First-principles data

Crystal  Symmetry  System  Theory  Principal ¹³C hyperfine coupling constant of smallest magnitude [MHz]  Intermediate-magnitude principal value of the ¹³C hyperfine tensor [MHz]  A(¹³C) principal value (largest in magnitude) [MHz]  Core-polarization contribution to the ¹³C isotropic hyperfine coupling constant [MHz]
3C-silicon carbide  F-43m  silicon-site nickel (Ni_Si), 3C polytype, charge -1, spin 3/2, about Td symmetry, nucleus: C with 4 Si at 1.88 to 1.90 Å, 4.76 Å from the atom with the most spin, mean of 12 alike  HSE06 hybrid DFT  2.75  2.76  4.87  -0.58